## monoclinic ZrO2 (P21/c), Ru on Zr's site, charge +1, spin 3/2, about C1 symmetry, nucleus: Ru with 6 O at 1.87 to 2.06 Å, part of the defect and with the most spin
PBEsol on HSE06 geometries results
remark: transition-metal guests' couplings missed their lab check; the orbital term is left out, and may be large
isotropic HFCC of ¹⁰¹Ru: 43.5 MHz
¹⁰¹Ru anisotropic hyperfine constant b (A∥ = a + 2b): -2.21 MHz